DFT results

Crystal  Symmetry  System  Method  Remark  Result
tetragonal CoMnCrO4  P4_122  at 600 K  r2SCAN+U  -  third- to second-order force ratio F_3/F_2 in percent at classical thermal displacements 21; 4ph percentage of the scattering rate of heat-carrying modes 6; Wigner coherence term as a percentage of total κ_L 5
tetragonal CuMg14AlO16  P4/mmm  -  r2SCAN+SOC  The undoped crystal's own electrons and holes change the coefficient by 10 μV/K or more up to 10¹⁹ per cm³ at 900 K, and the second set's often at heavier doping and lower temperature too. Those values, of which some even have their sign reversed, hang on the gap, and on giving electrons and holes the same relaxation time. r2SCAN usually makes a gap too narrow. HSE06 gives these bands a gap of 2.36 eV  intrinsic σ/τ at 600 K 0.00083 ×10¹⁸ per Ω m s; intrinsic σ/τ at 900 K 0.029 ×10¹⁸ per Ω m s
tetragonal FeNi8  I4/mmm  -  r2SCAN meta-GGA  -  highest phonon frequency ω_max 303 cm-1; first moment of the normalized phonon density of states 214 cm-1; Debye temperature from the mean phonon frequency 411 K; widest phononic band gap 0 cm-1; zero-point vibrational energy 39.8 meV per atom; specific heat at constant volume at 298 K 0.389 J g⁻¹ K⁻¹
monoclinic GeNb2O6  Cc  at 600 K  r2SCAN meta-GGA  -  median mean free path of heat carriers 15 nm; median v_g of heat-carrying phonons 3.1 km/s; median τ of heat-carrying phonons 4.9 ps